Simulation summary

Calculations on Ge(100)-(2×1)-H with H–Ge–Ge–H dimers, after uptake of 0.8 O per nm² (in-plane supercell area: 1.28 nm2) with r2SCAN+rVV10 (remark: from a provisional projection) yield a mean ICOHP of the intact Ge–Ge back bonds before modification, for surface Ge bonded to 1 O of the added atoms of -5.08 eV and a back-bond strength as mean ICOHP after modification, intact Ge–Ge bonds of surface Ge bonded to 1 added O of -5.08 eV.